| Crystal | Symmetry | Functional | Result |
|---|---|---|---|
| MnFe2(PO4)3 | #15 | r2SCAN+U | average Bader volume of Mn 9.2 Å³; average Bader volume of Fe 7.7 Å³; average Bader volume of P 2.8 Å³; average Bader volume of O 14.9 Å³ |
| Cs2LiAlBi2 | #72 | DFT-HSE06 | calculated min. direct gap 1.38 eV; calculated band gap including spin-orbit coupling 0.68 eV; calculated lowest direct bandgap including spin-orbit interaction 0.78 eV |
| CoClF2 | #2 | r2SCAN+U+rVV10 shifted to the HSE06 gap | optical absorption edge at 1 μm⁻¹ (direct transitions only) 3.32 eV; calculated blueshift of the absorption onset from the bandgap 0.02 eV; optical absorption edge at 10 μm⁻¹ (direct transitions only) 7.43 eV; 589 nm absorption coefficient due to k-conserving transitions 0.00 per μm; limiting efficiency of a 0.5-micrometre-thick solar cell based on the direct absorption spectrum 1.6 % |
| Ti5WMn6 | Cmmm | DFT-r2SCAN | stiffness matrix element C11 233 GPa; stiffness matrix element C12 147 GPa; stiffness matrix element C13 92.1 GPa; stiffness matrix element C22 229 GPa; stiffness matrix element C23 93.6 GPa; stiffness matrix element C33 289 GPa |